{"compound": "Pt3RhCo6", "space_group": "P3m1, no. 156", "method": "GGA-PBEsol", "DOS near EF (about ±0.2 eV) [states/eV per atom]": 1.032, "spin polarization near EF [%]": -36.88, "highest spin moment of any atom [μB]": 1.912}